First-principles data

RPBE run on LaY (R3̄m), at 4 gigapascals finished: density of states within about 0.2 eV of the Fermi level = 1.023 states/eV per atom